Computed values

cubic perovskite KZnF3 [Pm-3m]
functional: GGA-PBE
theoretical minimum direct band gap: 5.23 eV

Be2NiS3 [P42/mmc]
functional: r²SCAN
mass per unit volume: 3.22 g/cm^3
energy above the convex hull of competing phases: 54 meV per atom
cohesive energy (E_coh): 4.44 eV/atom

Pt2Al [Pnma]
functional: GGA-PBE
atomic volume: 15 Å^3/atom

SrBiO3 [R-3]
functional: HSE
E_form: -1.8 eV/atom